Calculated properties

m-hafnia, Se_O defect, charge +1, spin 1/2, on the O site with 3 Hf at a mean 2.08 Å, about C1 symmetry, nucleus: O with 3 Hf at 2.08 to 2.16 Å, 3.02 Å from the atom with the most spin by PBEsol on HSE06 geometries (remark: this charge is never the stable one) → isotropic hyperfine interaction with the oxygen-17 nucleus -5.85 MHz, ¹⁷O dipolar hyperfine coupling T (A∥ = a_iso + 2T) -4.09 MHz, ¹⁷O quadrupole coupling constant 1.54 MHz, N↑ − N↓ in the atom's Voronoi cell 0.030 electrons